Formula & Space group & Case & Theory & Result \\
\hline
Ti7Ga4B8 & P-6m2 & (0001) surface & r²SCAN & E$_{surf}$ 0.9 J/m2 \\
Mo$_{23}$Rh$_{4}$Al$_{3}$ & P4/mmm & - & r²SCAN & surface energy γ of the lowest-energy face in its most stable termination 2.99 J/m2 \\